DFT results

P on Si's site with added H near the interface of pseudomorphic Si0.5Ge0.5 on Si(001), 3.4 Å deep in Si, measured from interface 1 by HISS (remark: one site in one model; the passivant doesn't stay bonded at the defect; its depth differs with its charge; not checked against measurements) -> H removal energy referenced to the free atom at EF = (Ec + Ev)/2 of Si0.5Ge0.5 (positive if bound) 1.15 eV, hydrogen binding energy referenced to the isolated atom in the n-type limit (Fermi energy at the CBM of Si0.5Ge0.5, positive if favorable) 1.64 eV
sublimation 1/2 Fe2(C4H14NSi2)4(s) → FeC8H28N2Si4(g) (C4H14NSi2 has SMILES C[SiH](C)[N-][SiH](C)C), molecular crystal, sp. gr. P-1, Z(primitive) = 1 by rev-vdW-DF2 (remark: this method missed its lab check on differences between like compounds; probably too high, as the crystal has no thermal expansion or disorder; the crystal's bond lengths may be wrong, to judge by measurements) -> sublimation entropy ΔS_sub at 298 K and 1 bar 314 J/(mol K)
Cl-decorated O vacancy near the SiO2/Si(001) interface in model 2, 0.8 Å deep in Si, measured from interface 1 by HSE06 (remark: one site in one model; the passivant doesn't stay bonded at the defect) -> net spin moment of the cell at charge -1 0.00 Bohr magnetons, IAO-based partial atomic charge on Cl at total charge -1 -0.52 e
amorphous oxide of Ga and Zn in the atomic ratio 2:1, Zn atom (bonded to 4 O; 3.46 Å from the defect) at interstitial H (charge -1; as a hydroxyl; nearest metals Zn at 2.3 Å, Ga at 2.5 Å, Ga at 3.1 Å, Zn at 3.4 Å and Ga at 3.4 Å) by r2SCAN (remark: such values missed their lab check; a learned potential made the glass; metals trap two of the electrons) -> ⁶⁷Zn quadrupolar coupling constant C_Q 12.5 MHz, asymmetry ηQ of the quadrupole coupling tensor 0.71